Calculated properties

Calculations on BiCdCsBr6 in #149 with DFT (PBEsol) yield a compression modulus of 12 GPa.
Calculations on Ni3Pd2Co2(11-20) surface in #160 (3.9 Å thick film) with DFT (PBEsol) yield a surface energy γ of 2.3 J m-2.
With HISS, we obtain for HgCd2Te3(010) surface in #9 (6.9 Å thick film) a VBM depth below vacuum of 5.9 eV.
Calculations on Cs2TaVCl12 in P2/m with r2SCAN meta-GGA yield a cell volume per atom of 32 Å3/atom.
Calculations on Zn3HgS4 in #6 with HSE06 hybrid DFT yield a calculated widest band gap in the vicinity of the Fermi level of 2.222 eV and a calculated energy separation between the highest filled and lowest empty states of 2.222 eV.
With DFT (PBEsol), we obtain for SnCaN2(11-20) surface in #166 (13.2 Å thick film) an EA of 3.4 eV.
Calculations on AuKBr3(100) surface in #12 (16.2 Å thick film) with HSE06 hybrid DFT yield a calculated electronic band gap of 1.1 eV.
Calculations on Zn_Si in Ir2Si in #62 (1-in-8 replacement) with DFT (PBEsol) yield a mean density of states in a window of roughly ±0.4 eV centred on E_F of 0.485 states/eV per atom.
With HLE16, we obtain for B8P6SbAs in #38 a hole conductivity effective mass (directional harmonic mean) of 0.294 mₑ.
With PET-OMat-S (machine-learned potential), we obtain for neutral v_Mg in Ir4Mg2SrSi4 in #121 (relative to the pure elements, supercell of 33 atoms) a formation energy E_f of 1.8 eV.
Calculations on Hf8C4N in #166 with HSE06 hybrid DFT (remark: doubtful: the average over energy may be far from the value at the Fermi level itself, and can even change the other way) yield a mean density of states in a window of roughly ±0.4 eV centred on E_F of 0.266 states/eV per atom.
With DFT (PBEsol), we obtain for neutral C_i in Ga5AgCa2 in #11 (relative to the pure elements, supercell of 32 atoms) a formation energy E_f of 2.7 eV.